Compound & Space group & Theory & Result \\
\hline
Mg2PdGa2 & C2/m & r²SCAN & 4d-projected local density of states at the Fermi level per eV per palladium atom 0.14; 4s-projected local density of states at the Fermi level per eV per gallium atom 0.064; 4p-projected local density of states at the Fermi level per eV per gallium atom 0.50 \\
tetragonal RhNiBaSb$_{2}$ & I-4m2 & r²SCAN & formation enthalpy -0.65 eV per atom \\
LaAg2Sn2 & C2/m & r²SCAN & interband contribution to ε$_{2}$ at 0.5 eV 39; interband contribution to ε$_{2}$ at 0.75 eV 28; interband contribution to ε$_{2}$ at 1 eV 26; interband contribution to ε$_{2}$ at 1.25 eV 27; interband contribution to ε$_{2}$ at 1.5 eV 26; interband contribution to ε$_{2}$ at 2 eV 21 \\
rhombohedral LaMo$_{3}$B$_{4}$O$_{12}$ & R32 & r²SCAN+U shifted to the HSE06 gap & lowest photon energy with direct absorption coefficient α$_{dir}$ ≥ 1 μm⁻¹ 4.15 eV; computed excess of the optical onset over the energy gap 0.19 eV; lowest photon energy with direct absorption coefficient α$_{dir}$ ≥ 10 μm⁻¹ 4.90 eV; absorption coefficient at 589 nm from direct transitions 0.00 per μm; limiting efficiency of a 0.5-micrometre-thick solar cell based on the direct absorption spectrum 0.0 % \\
tetragonal Sc$_{8}$Y & I4/mmm & r²SCAN & interband contribution to ε$_{2}$ at 3 eV 9.3; interband contribution to ε$_{2}$ at 5 eV 2.7 \\
hexagonal Sn$_{3}$Pt$_{2}$IrLa$_{3}$ & P-62m & r²SCAN & interband contribution to ε$_{2}$ at 0.5 eV 17; interband contribution to ε$_{2}$ at 0.75 eV 10; interband contribution to ε$_{2}$ at 1 eV 11; interband contribution to ε$_{2}$ at 1.25 eV 18; interband contribution to ε$_{2}$ at 1.5 eV 27; interband contribution to ε$_{2}$ at 2 eV 20 \\
orthorhombic Au$_{3}$Y & Pmmn & r²SCAN & bulk modulus B 112 GPa \\
orthorhombic GaMg$_{4}$Sr & Cmcm & r²SCAN & Sr-site V$_{zz}$ 3.70 ×10²¹ V/m²; η$_{Q}$(Sr) 0.32; absolute value of the nuclear quadrupole coupling constant of strontium 27.3 MHz; highest Sr NQR frequency 4.51 MHz; Ga-site V$_{zz}$ -2.35 ×10²¹ V/m²; η$_{Q}$(Ga) 0.44 \\
triclinic Cs$_{4}$B$_{9}$S$_{9}$ & P-1 & r²SCAN shifted to the HSE06 gap & static refractive index n(0) 1.92; high-frequency dielectric constant ε$_{∞}$ 3.70; index of refraction at 589 nm 1.98; static electronic birefringence 0.014; refractive-index anisotropy at 589 nm 0.016; Abbe no. 23 \\
orthorhombic Ce$_{4}$CmO$_{9}$ & Imm2 & r²SCAN+U & mean atomic volume 14.8 Å³ per atom \\
tetragonal CuAgF$_{3}$ & I4/mmm & r²SCAN & effective mass of conduction electrons within the a–b plane 1.6 m₀; electron effective mass along c 3.4 m₀ \\
orthorhombic CuLu$_{2}$RbSeS$_{3}$ & Cmcm & r²SCAN & energy above the convex hull 9 meV atom⁻¹; cohesion energy 4.88 eV per atom; mass density 6.06 g cm⁻³ \\